PBE+U linear response, Monte Carlo run on ReVCl₆ [No. 146], transition: Néel finished: linear-response Néel temperature TN = 161 K
r2SCAN linear response, Monte Carlo run on Fe₃CoRbO₇ [No. 143] finished: linear-response Néel temperature TN = 1167 K
r2SCAN linear response, Monte Carlo run on Fe₂CaO₂Se₂ [No. 14], transition: Néel finished: linear-response Néel temperature TN = 773 K
r2SCAN linear response, Monte Carlo run on CuK₂Br₂Cl₂ [No. 65] finished: linear-response Néel temperature TN = 32 K
r2SCAN linear response, Monte Carlo run on PdNiK₂F₆ [No. 123] finished: linear-response Néel temperature TN = 591 K
r2SCAN linear response, Monte Carlo run on CuFeSe2 [I-42d] finished: linear-response Néel temperature TN = 617 K
r2SCAN linear response, Monte Carlo run on CoS2O7 [C2], transition: Néel finished: linear-response Néel temperature TN = 16 K
r2SCAN linear response, Monte Carlo run on Fe₂MnTl₂S₅ [No. 44] finished: linear-response Néel temperature TN = 568 K
r2SCAN linear response, Monte Carlo run on CuFeS₂ (copper iron sulfide) [No. 33] finished: linear-response Néel temperature TN = 890 K [expt.: CuFeS2 (chalcopyrite, I-42d): Néel temperature 825 K]
r2SCAN linear response, Monte Carlo run on RbMn2AsTe [I4mm] finished: linear-response Néel temperature TN = 409 K
r2SCAN linear response, Monte Carlo run on α-manganese monosulfide finished: linear-response Néel temperature TN = 182 K [expt.: Néel temperature 160 K (α, approximate)]
r2SCAN linear response, Monte Carlo run on Ir₂Ba₂Na₂O₉ [No. 164], transition: Néel finished: linear-response Néel temperature TN = 192 K
r2SCAN linear response, Monte Carlo run on CoKS₂ [No. 122] finished: linear-response Néel temperature TN = 280 K
r2SCAN linear response, Monte Carlo run on Sr2CuO2Cl2 [I4/mmm] finished: linear-response Néel temperature TN = 202 K [expt.: Néel temperature 251 K (K2NiF4 type, single crystal, neutron diffraction)]
r2SCAN linear response, Monte Carlo run on alpha-VSr₂O₄ [No. 139], transition: Néel finished: linear-response Néel temperature TN = 105 K [expt.: Néel temperature 8 K (K2NiF4 type, powder, muon spin rotation)]
r2SCAN linear response, Monte Carlo run on AgFeS₂ (silver iron sulfide) [No. 122] finished: linear-response Néel temperature TN = 860 K